Simulation summary

r2SCAN+rVV10 predicts that a F interstitial (F_{i}) in ordered Mg0.5Zn0.5Se (space group P-4m2) (alloy with an ordered atomic arrangement) (remark: a lower state may be missing) has a no. of unpaired electrons for defect charge +1 of 0.0, a no. of unpaired electrons for defect charge 0 of 1 and a no. of unpaired electrons for defect charge -1 of 0.0.

DFT-r2SCAN predicts that a Pt dopant on an Al site (Pt_{Al}) in ordered Sc0.125Al0.875N (space group Cm) (ordered-alloy cell, site 2a, N coordination number 4, mean interatomic distance to these N atoms 1.91 Å) (remark: the spin is unsure) has a no. of unpaired electrons for defect charge +3 of 0.0, a no. of unpaired electrons for defect charge +2 of 1, a no. of unpaired electrons for defect charge 0 of 1, a no. of unpaired electrons for defect charge -2 of 1, a no. of unpaired electrons for defect charge -3 of 0.0 and a local magnetic moment on the Pt atom in charge state +2, within its PAW sphere of 0.35 μ_B.

r2SCAN+rVV10 predicts that a B dopant on a Se site (B_{Se}) in alpha-dibismuth triselenide (site 3a, first coordination shell 6 × Bi, average site–Bi distance 3.07 Å) has a no. of unpaired electrons for defect charge +5 of 0.0 and a no. of unpaired electrons for defect charge +4 of 1.

DFT-r2SCAN predicts that Se on O's site in ZrSiO4 (space group I41/amd) has a no. of unpaired electrons for defect charge +6 of 0.0, a no. of unpaired electrons for defect charge +5 of 1, a no. of unpaired electrons for defect charge +4 of 0.0, a no. of unpaired electrons for defect charge +3 of 1, a no. of unpaired electrons for defect charge +1 of 1 and a no. of unpaired electrons for defect charge 0 of 0.0.